First-principles data

| Crystal | Method | Remark | lg(k_des/s⁻¹) at T = 200 °C | lg(k_des/s⁻¹) at T = 300 °C | lg(k_des/s⁻¹) at T = 400 °C |
|---|---|---|---|---|---|
| CH₃CHO* on Mo(110) | detailed balance with unit sticking on rev-vdW-DF2 | this method missed its lab check on binding energies | -4.5 | -0.7 | 2.0 |